Simulation summary

polar orthorhombic ZrO2 with both Sn substitution (6.25% of cation sites) and uncompensated O-site vacancies (1.56% of O sites), fully relaxed, single Zr30Sn2O63 SQS by r2SCAN+rVV10 → average Born effective charge of Sn 4.05 e, average Born effective charge of Zr 5.38 e, average Born effective charge of O -2.69 e